amorphous In-Ga-Zn-O (In:Ga:Zn = 2:1:3), O atom (bonded to 3 In and 1 Ga; 3.98 Å from the defect) at an O vacancy (charge 0; the missing O was bonded to 2 In and 1 Zn; nearest metals Zn at 1.7 Å, In at 1.9 Å, In at 2.1 Å, In at 3.3 Å and Zn at 3.5 Å) by DFT-r2SCAN (remark: such values missed their lab check; a learned potential made the glass; it may ionize in a larger cell) -> ¹⁷O C_Q 2.11 MHz, electric-field-gradient (EFG) asymmetry η 0.37
amorphous In-Ga-Zn-O (In:Ga:Zn = 1:3:2), O atom (bonded to 2 Ga and 1 Zn; to 1 In, 2 Ga and 1 Zn without the defect; 1.71 Å from the defect) at an O vacancy holding two H (charge +2; as one H on metal and a hydroxyl; the missing O was bonded to 1 Ga and 3 Zn; nearest metals Ga at 1.7 Å, Zn at 2.1 Å, Zn at 2.2 Å, Zn at 2.7 Å and Ga at 3.0 Å) by DFT-r2SCAN (remark: such values missed their lab check; a learned potential made the glass; includes a lasting rearrangement of the glass) -> ¹⁷O C_Q 3.25 MHz, electric-field-gradient (EFG) asymmetry η 0.64
amorphous In-Zn oxide (In:Zn = 1:2), O atom (bonded to 2 In and 2 Zn; 3.51 Å from the defect) at an O vacancy (charge 0; the missing O was bonded to 2 In and 2 Zn; nearest metals In at 2.0 Å, Zn at 2.0 Å, Zn at 2.1 Å, In at 2.4 Å and Zn at 3.4 Å) by DFT-r2SCAN (remark: such values missed their lab check; a learned potential made the glass; it may ionize in a larger cell) -> ¹⁷O C_Q 2.06 MHz, electric-field-gradient (EFG) asymmetry η 0.47
a-InGaO (In:Ga = 3:1), O atom (bonded to 2 In and 1 Ga; 2.66 Å from the defect) at an O vacancy holding two H (charge +2; as one H on metal and a hydroxyl; the missing O was bonded to 2 In and 2 Ga; nearest metals Ga at 2.0 Å, In at 2.2 Å, Ga at 2.2 Å, In at 2.7 Å and Ga at 3.4 Å) by HSE06 on r2SCAN geometries (remark: such values missed their lab check; a learned potential made the glass) -> ¹⁷O C_Q 4.09 MHz
amorphous In-Ga-Zn-O (In:Ga:Zn = 10:1:1), O atom (bonded to 3 In and 1 Ga; 3.68 Å from the defect) at interstitial H (charge -1; as H on metal; nearest metals In at 1.9 Å, In at 2.3 Å, In at 2.9 Å, Ga at 3.1 Å and Ga at 3.4 Å) by HSE06 on r2SCAN geometries (remark: such values missed their lab check; a learned potential made the glass; usually not the lowest form at this charge) -> ¹⁷O C_Q 2.28 MHz
low-density non-crystalline InGaZnO4 (mass density 5.24 g/cm³), O atom (bonded to 2 In and 1 Zn at 1.99 to 2.05 Å), defect-free, quenched sample 1 by r2SCAN with semicore states (remark: such values missed their lab check; a learned potential made the glass) -> ¹⁷O C_Q 4.96 MHz
a-GaZnO (Ga:Zn = 1:5), O atom (bonded to 4 Zn; 2.99 Å from the defect) at an O vacancy holding one H (charge -1; as H on metal; the missing O was bonded to 1 Ga and 2 Zn; nearest metals Zn at 1.8 Å, Zn at 2.1 Å, Zn at 2.7 Å, Zn at 2.7 Å and Ga at 2.9 Å) by DFT-r2SCAN (remark: such values missed their lab check; a learned potential made the glass; metals trap two of the electrons, and in HSE06 such forms are almost never as stable as charge +1) -> ¹⁷O C_Q -1.59 MHz, electric-field-gradient (EFG) asymmetry η 0.78
amorphous In-Ga-Zn-O (In:Ga:Zn = 1:3:6), O atom (bonded to 1 Ga and 2 Zn at 1.81 to 2.01 Å), defect-free, quenched sample 4 by HSE06 on r2SCAN geometries (remark: such values missed their lab check; a learned potential made the glass; the sign means little, as η is near 1) -> ¹⁷O C_Q -5.06 MHz
amorphous In-Ga-Zn oxide (In:Ga:Zn = 1:4:1), O atom (bonded to 2 Ga and 1 Zn at 1.83 to 2.01 Å), defect-free, quenched sample 2 by HSE06 on r2SCAN geometries (remark: such values missed their lab check; a learned potential made the glass; the sign means little, as η is near 1) -> ¹⁷O C_Q -3.81 MHz
a-InGaO (In:Ga = 1:2), O atom (bonded to 3 Ga; 3.10 Å from the defect) at interstitial H (charge +1; as a hydroxyl; nearest metals Ga at 2.5 Å, Ga at 2.6 Å, In at 2.7 Å, Ga at 2.7 Å and In at 2.9 Å) by HSE06 on r2SCAN geometries (remark: such values missed their lab check; a learned potential made the glass; includes a lasting rearrangement of the glass) -> ¹⁷O C_Q 5.99 MHz
amorphous In-Ga-Zn oxide (In:Ga:Zn = 5:1:6), O atom (bonded to 4 Zn; 3.76 Å from the defect) at an O vacancy holding one H (charge +1; as H on metal; the missing O was bonded to 1 In, 1 Ga and 2 Zn; nearest metals Zn at 1.9 Å, In at 2.0 Å, Ga at 2.9 Å, Zn at 3.5 Å and Zn at 3.6 Å) by LAK on r2SCAN geometries (remark: such values missed their lab check; a learned potential made the glass; includes a lasting rearrangement of the glass) -> ¹⁷O C_Q -1.87 MHz
amorphous In-Ga-Zn-O (In:Ga:Zn = 2:2:1), O atom (bonded to 2 In and 1 Ga at 1.86 to 2.20 Å), defect-free, quenched sample 7 by HSE06 on r2SCAN geometries (remark: such values missed their lab check; a learned potential made the glass) -> ¹⁷O C_Q 5.30 MHz
amorphous In-Ga-Zn-O (In:Ga:Zn = 3:1:1), O atom (bonded to 4 In; 3.07 Å from the defect) at interstitial H (charge +1; as a hydroxyl; nearest metals In at 2.5 Å, Zn at 2.6 Å, In at 2.8 Å, In at 2.8 Å and Zn at 2.8 Å) by HSE06 on r2SCAN geometries (remark: such values missed their lab check; a learned potential made the glass; includes a lasting rearrangement of the glass) -> ¹⁷O C_Q 3.70 MHz
amorphous In-Ga-Zn oxide (In:Ga:Zn = 2:1:1), O atom (bonded to 3 In; 2.70 Å from the defect) at interstitial H (charge -1; as a hydroxyl; nearest metals Ga at 2.4 Å, Ga at 2.7 Å, In at 2.7 Å, Ga at 2.8 Å and Ga at 3.1 Å) by LAK on r2SCAN geometries (remark: such values missed their lab check; a learned potential made the glass; the structure isn't a minimum in HSE06; it may ionize in a larger cell; metals trap two of the electrons, and in HSE06 such forms are almost never as stable as charge +1) -> ¹⁷O C_Q 3.28 MHz
a-InZnO (In:Zn = 1:1), O atom (bonded to 2 In and 2 Zn; 3.56 Å from the defect) at an O vacancy holding one H (charge +1; as H on metal; the missing O was bonded to 1 In and 3 Zn; nearest metals Zn at 1.7 Å, In at 2.2 Å, Zn at 2.4 Å, Zn at 2.5 Å and In at 3.3 Å) by HSE06 on r2SCAN geometries (remark: such values missed their lab check; a learned potential made the glass) -> ¹⁷O C_Q 2.75 MHz
amorphous In-Ga-Zn-O (In:Ga:Zn = 1:1:2), O atom (bonded to 1 In, 1 Ga and 1 Zn at 1.82 to 2.11 Å), defect-free, quenched sample 5 by LAK on r2SCAN geometries (remark: such values missed their lab check; a learned potential made the glass) -> ¹⁷O C_Q 4.10 MHz